[HSE06 on r²SCAN geometries] amorphous InGaZnO4 with a low mass density of 5.53 g cm⁻³, Ga atom (bonded to 4 O at 1.80 to 1.87 Å), defect-free, quenched sample 4 (remark: such values missed their lab check; a learned potential made the glass; the sign means little, as η is near 1): quadrupole coupling C_Q of ⁷¹Ga = -18.3 MHz